Crystal	System	Method	Result
gaseous CHF2Br⁻	doublet, in loosely held pieces, anion of: bromodifluoromethane	ωB97X-D3(BJ)	C Hirshfeld charge 0.03 e; H Hirshfeld charge 0.04 e; Hirshfeld partial charge on each fluorine atom -0.12 e; Br Hirshfeld charge -0.84 e; Hirshfeld spin population ρ$_{spin}$(C) 0.71; Hirshfeld spin population ρ$_{spin}$(H) 0.06
gaseous CHCl2Br⁺	doublet, cation of: bromodichloromethane	ωB97X-D3(BJ)	C Hirshfeld charge 0.04 e; H Hirshfeld charge 0.11 e; min. signed Hirshfeld charge on one Cl atom 0.14 e; maximum Hirshfeld partial charge among the Cl atoms 0.26 e; Br Hirshfeld charge 0.44 e; Hirshfeld spin population ρ$_{spin}$(C) 0.01
gaseous C(OH)	name: hydroxocarbon	ωB97X-D3(BJ)	C Hirshfeld charge -0.10 e; Hirshfeld charge of the hydroxo ligand 0.10 e; Hirshfeld spin population ρ$_{spin}$(C) 0.83; unpaired spin population on the hydroxyl ligand from Hirshfeld analysis 0.17
gaseous CFBrI2⁻	doublet, anion of: bromofluorodiiodomethane	ωB97X-D3(BJ)	C Hirshfeld charge -0.07 e; F Hirshfeld charge -0.10 e; Br Hirshfeld charge -0.16 e; min. signed Hirshfeld charge on one I atom -0.48 e; maximum Hirshfeld partial charge among the I atoms -0.19 e; Hirshfeld spin population ρ$_{spin}$(C) 0.30
gaseous CH3I	name: iodomethane	ωB97X-D3(BJ)	C Hirshfeld charge -0.12 e; Hirshfeld partial charge on each hydrogen atom 0.06 e; I Hirshfeld charge -0.04 e
gaseous HCOF⁺	doublet, cation of: formyl fluoride	ωB97X-D3(BJ)	C Hirshfeld charge 0.44 e; O Hirshfeld charge 0.22 e; H Hirshfeld charge 0.20 e; F Hirshfeld charge 0.13 e; Hirshfeld spin population ρ$_{spin}$(C) 0.05; Hirshfeld spin population ρ$_{spin}$(O) 0.87
gaseous CHF2Cl	name: chlorodifluoromethane	ωB97X-D3(BJ)	C Hirshfeld charge 0.14 e; H Hirshfeld charge 0.07 e; Hirshfeld partial charge on each fluorine atom -0.09 e; Cl Hirshfeld charge -0.04 e
gaseous CCl⁻	triplet, anion of: chloromethylidyne radical	ωB97X-D3(BJ)	C Hirshfeld charge -0.63 e; Cl Hirshfeld charge -0.37 e; Hirshfeld spin population ρ$_{spin}$(C) 1.76; Hirshfeld spin population ρ$_{spin}$(Cl) 0.24
gaseous CHFBrI⁻	doublet, in loosely held pieces, anion of: bromofluoroiodomethane	ωB97X-D3(BJ)	C Hirshfeld charge -0.04 e; H Hirshfeld charge 0.04 e; F Hirshfeld charge -0.09 e; Br Hirshfeld charge -0.07 e; I Hirshfeld charge -0.84 e; Hirshfeld spin population ρ$_{spin}$(C) 0.69
gaseous CH2Br2⁺	doublet, rearranged, cation of: dibromomethane	ωB97X-D3(BJ)	C Hirshfeld charge 0.01 e; Hirshfeld partial charge on each hydrogen atom 0.11 e; Hirshfeld partial charge on each bromine atom 0.38 e; Hirshfeld spin population ρ$_{spin}$(C) 0.02; Hirshfeld atomic spin population of each H 0.00; Hirshfeld atomic spin population of each Br 0.49
gaseous CCl3I⁺	doublet, in loosely held pieces, cation of: trichloroiodomethane	ωB97X-D3(BJ)	C Hirshfeld charge 0.14 e; Hirshfeld partial charge on each chlorine atom 0.27 e; I Hirshfeld charge 0.06 e; Hirshfeld spin population ρ$_{spin}$(C) 0.00; Hirshfeld atomic spin population of each Cl 0.00; Hirshfeld spin population ρ$_{spin}$(I) 1.00
gaseous CFClBrI⁺	doublet, cation of: bromochlorofluoroiodomethane	ωB97X-D3(BJ)	C Hirshfeld charge 0.09 e; F Hirshfeld charge -0.01 e; Cl Hirshfeld charge 0.13 e; Br Hirshfeld charge 0.28 e; I Hirshfeld charge 0.52 e; Hirshfeld spin population ρ$_{spin}$(C) 0.02
gaseous CS⁺	doublet, cation of: carbon monosulfide	ωB97X-D3(BJ)	C Hirshfeld charge 0.38 e; S Hirshfeld charge 0.62 e; Hirshfeld spin population ρ$_{spin}$(C) 1.04; Hirshfeld spin population ρ$_{spin}$(S) -0.04
gaseous CFI	name: fluoroiodomethylene	ωB97X-D3(BJ)	C Hirshfeld charge 0.01 e; F Hirshfeld charge 0.00 e; I Hirshfeld charge -0.01 e
gaseous CF2ClI⁺	doublet, cation of: chlorodifluoroiodomethane	ωB97X-D3(BJ)	C Hirshfeld charge 0.19 e; Hirshfeld partial charge on each fluorine atom 0.00 e; Cl Hirshfeld charge 0.18 e; I Hirshfeld charge 0.62 e; Hirshfeld spin population ρ$_{spin}$(C) 0.01; Hirshfeld atomic spin population of each F 0.00
gaseous CF3I⁺	doublet, cation of: trifluoroiodomethane	ωB97X-D3(BJ)	C Hirshfeld charge 0.29 e; Hirshfeld partial charge on each fluorine atom 0.01 e; I Hirshfeld charge 0.67 e; Hirshfeld spin population ρ$_{spin}$(C) 0.00; Hirshfeld atomic spin population of each F 0.01; Hirshfeld spin population ρ$_{spin}$(I) 0.99
gaseous COI2⁺	doublet, cation of: diiodooxocarbon	ωB97X-D3(BJ)	C Hirshfeld charge 0.14 e; O Hirshfeld charge -0.07 e; Hirshfeld partial charge on each iodine atom 0.47 e; Hirshfeld spin population ρ$_{spin}$(C) 0.02; Hirshfeld spin population ρ$_{spin}$(O) 0.01; Hirshfeld atomic spin population of each I 0.48
gaseous C(OH)2⁻	doublet, in loosely held pieces, anion of: dihydroxocarbon	ωB97X-D3(BJ)	C Hirshfeld charge -0.12 e; Hirshfeld spin population ρ$_{spin}$(C) 0.59
gaseous CH	name: methylidyne	ωB97X-D3(BJ)	C Hirshfeld charge -0.03 e; H Hirshfeld charge 0.03 e; Hirshfeld spin population ρ$_{spin}$(C) 0.94; Hirshfeld spin population ρ$_{spin}$(H) 0.06
gaseous CHF2I⁺	doublet, cation of: difluoroiodomethane	ωB97X-D3(BJ)	C Hirshfeld charge 0.23 e; H Hirshfeld charge 0.12 e; Hirshfeld partial charge on each fluorine atom 0.01 e; I Hirshfeld charge 0.63 e; Hirshfeld spin population ρ$_{spin}$(C) 0.00; Hirshfeld spin population ρ$_{spin}$(H) 0.00
gaseous CHCl⁺	doublet, cation of: chloromethylene	ωB97X-D3(BJ)	C Hirshfeld charge 0.31 e; H Hirshfeld charge 0.19 e; Cl Hirshfeld charge 0.50 e; Hirshfeld spin population ρ$_{spin}$(C) 0.71; Hirshfeld spin population ρ$_{spin}$(H) 0.06; Hirshfeld spin population ρ$_{spin}$(Cl) 0.23
gaseous CS	name: carbon monosulfide	ωB97X-D3(BJ)	C Hirshfeld charge -0.10 e; S Hirshfeld charge 0.10 e
gaseous CCl⁺	singlet, cation of: chloromethylidyne radical	ωB97X-D3(BJ)	C Hirshfeld charge 0.39 e; Cl Hirshfeld charge 0.61 e
gaseous FCO	name: fluoroformyl radical	ωB97X-D3(BJ)	C Hirshfeld charge 0.21 e; O Hirshfeld charge -0.17 e; F Hirshfeld charge -0.04 e; Hirshfeld spin population ρ$_{spin}$(C) 0.62; Hirshfeld spin population ρ$_{spin}$(O) 0.21; Hirshfeld spin population ρ$_{spin}$(F) 0.16